First-principles data

When Ba2MoO6Sr (space group Fm-3m) is calculated with LDA, the Poisson's ratio (Hill average) is 0.342.
When Ga2Ni2ScSr (space group P-3m1) (at the lattice parameters of SrScPt2Ga2) is calculated with r2SCAN, the Poisson's ratio (Hill average) is 0.246, the longitudinal speed of sound in a polycrystal is 4.235 km/s, the transverse speed of sound in a polycrystal is 2.459 km/s and the elastic Debye temperature is 296.1 K.
We ran r2SCAN on CuMo4Ti (space group F-43m) and found that its Poisson's ratio (Hill average) is 0.354, its longitudinal speed of sound in a polycrystal is 5.673 km/s, its transverse speed of sound in a polycrystal is 2.696 km/s and its elastic Debye temperature is 356.4 K.
When AlCa2NbO6 (space group Fm-3m) is calculated with r2SCAN, the Poisson's ratio (Hill average) is 0.253, the longitudinal speed of sound in a polycrystal is 8.874 km/s, the transverse speed of sound in a polycrystal is 5.106 km/s and the elastic Debye temperature is 752.8 K.
When CrIr7 (space group Fm-3m) is calculated with r2SCAN (remark: doubtful), the Poisson's ratio (Hill average) is 0.234, the longitudinal speed of sound in a polycrystal is 5.574 km/s, the transverse speed of sound in a polycrystal is 3.283 km/s and the elastic Debye temperature is 448.9 K.
We ran PBEsol on Cs2RbCrF6 (space group Fm-3m) and found that its Poisson's ratio (Hill average) is 0.322, its longitudinal speed of sound in a polycrystal is 3.591 km/s, its transverse speed of sound in a polycrystal is 1.842 km/s and its elastic Debye temperature is 230.4 K.
When neon (Ne) (space group Fm-3m) (external pressure of 4 GPa) is calculated with HSE06+D3, the Poisson's ratio (Hill average) is 0.348.
We ran r2SCAN on PbPtTi (space group F-43m) and found that its Poisson's ratio (Hill average) is 0.344, its longitudinal speed of sound in a polycrystal is 4.071 km/s, its transverse speed of sound in a polycrystal is 1.983 km/s and its elastic Debye temperature is 241.1 K.
When Be3CdS4 (space group P-43m) (at the lattice parameters of Be3ZnS4) is calculated with PBEsol, the Poisson's ratio (Hill average) is 0.346, the longitudinal speed of sound in a polycrystal is 6.798 km/s, the transverse speed of sound in a polycrystal is 3.301 km/s and the elastic Debye temperature is 444.1 K.
We ran vdW-DF-C09 on CaGeLi2 (space group Fm-3m) and found that its Poisson's ratio (Hill average) is 0.175, its longitudinal speed of sound in a polycrystal is 5.450 km/s, its transverse speed of sound in a polycrystal is 3.421 km/s and its elastic Debye temperature is 430.3 K.
We ran HSE06 on LaLi5 (space group F-43m) and found that its Poisson's ratio (Hill average) is 0.290, its longitudinal speed of sound in a polycrystal is 3.764 km/s, its transverse speed of sound in a polycrystal is 2.047 km/s and its elastic Debye temperature is 238.0 K.
We ran r2SCAN on Hg3S4Sn (space group Pm-3m) and found that its Poisson's ratio (Hill average) is 0.340, its longitudinal speed of sound in a polycrystal is 3.666 km/s, its transverse speed of sound in a polycrystal is 1.803 km/s and its elastic Debye temperature is 215.9 K.
We ran PBEsol on BaHfO6P2 (space group R-3m) (at the lattice parameters of BaB2HfO6) and found that its Poisson's ratio (Hill average) is 0.354, its longitudinal speed of sound in a polycrystal is 5.092 km/s, its transverse speed of sound in a polycrystal is 2.421 km/s and its elastic Debye temperature is 346.7 K.
We ran optB88-vdW on ordered Mg0.75Hg0.25S (space group P-43m) and found that its Poisson's ratio (Hill average) is 0.356, its longitudinal speed of sound in a polycrystal is 4.785 km/s, its transverse speed of sound in a polycrystal is 2.261 km/s and its elastic Debye temperature is 263.9 K.
We ran rVV10 on carbon bisulfide (CS2) (space group P42/mnm) (remark: doubtful: two programs disagree under rVV10) and found that its Poisson's ratio (Hill average) is 0.390.
When CuIr3N (space group Pm-3m) is calculated with LDA, the Poisson's ratio (Hill average) is 0.361, the longitudinal speed of sound in a polycrystal is 5.017 km/s, the transverse speed of sound in a polycrystal is 2.339 km/s and the elastic Debye temperature is 337.5 K.